DFT results

Formula, Symmetry, Method, Remark, V2MoTe6–Ti2MoTe6 mixing energy (C2/m endmembers as reference) [meV/atom]
TiVMoTe6, Cm, r2SCAN+SOC, doubtful: it includes the strain energy of another functional's geometry, 5.284